First-principles data

[GFN1-xTB (tight binding)] AlGa2In3P6 in Cm: GH = 31.79 GPa, VRH Young's modulus = 82.86 GPa, Hill-averaged Poisson ratio = 0.303, HV (empirical estimate) = 4.800 GPa, longitudinal sound speed in the polycrystalline material = 5.289 km/s, transverse acoustic velocity vT in polycrystalline form = 2.810 km/s
[PBE+D3(BJ)] Nb2TaSe6 in C2/m, biaxially strained by -1.5% in the (001) plane: cell volume per atom = 20.4 Å3/atom